Calculated properties

crystal & case & method & result \\
\hline
[HfF(OH)$_4$(H$_2$O)]- (solvent: water) & octahedral structure, 2S + 1 = 1 & B3LYP-D4/C-PCM with no outer waters & r(O–H) for the most positive H 0.971 Å; zero point energy E$_{ZP}$ 192.1 kJ mol⁻¹; coordination number of hafnium 6 \\
aqueous [Sb(C4H3O6)(OH)]⁻ & distorted trigonal pyramidal, singlet, ligand bound by 1 alcohol O and 1 carboxyl O, protonated at alcohol O; ligand, in any protonation state: L-tartrate & B3LYP-D4/C-PCM with no outer waters & r(O–H) for the most positive H 0.984 Å; zero point energy E$_{ZP}$ 245.8 kJ mol⁻¹; coordination number of antimony 3 \\